DFT results

bare (100) face of TiN, reaction Ru(chd)(CO)3 → C9H7O3Ru* + H* (by C-H scission, on the surface's metal atoms; Ru(chd)(CO)3 = tricarbonyl(1,3-cyclohexadiene)ruthenium) at a full inhibitor layer of butanal (bound by butanal → C4H7O* + ½ H2; 5.6 per nm²), less one molecule per cell,, 1.78 nm² surface unit cell, gas-phase pressure of 10 Pa by transition-state theory on r2SCAN+rVV10 (remark: not checked against measurements; a product has no bond to the surface, and might desorb; assumes that the H is carried off; its electronic state is in doubt; with estimated vibrations) => log10(r_net / s⁻¹) per site at 150 °C, competing reactions neglected -19.8, log10(r_net / s⁻¹) per site at 250 °C, competing reactions neglected -16.4, log10(r_net / s⁻¹) per site at 350 °C, competing reactions neglected -14.0